Within rev-vdW-DF2, SiH2N(C(CH3)(NCH3))(CH3) adsorbed on Sc/Si-terminated ScSi(010) (axes c < a < b) (remark: the program warned about an electronic state) is found to have a shortest bond from adsorbate N to surface Sc of 2.25 Å, a shortest bond from adsorbate Si to surface Sc of 2.73 Å, a shortest bond from adsorbate Si to surface Si of 2.85 Å, a shortest bond from adsorbate H to surface Sc of 2.22 Å, a longest C-N bond length within the adsorbate of 1.48 Å and a C-C bond length within the adsorbate of 1.51 Å.
Within rev-vdW-DF2, NH<sub>3</sub>* on Al/Sc-terminated Al<sub>3</sub>Sc(111) is found to have a shortest bond from adsorbate N to surface Sc of 2.36 Å and a N-H bond length within the adsorbate of 1.02 Å.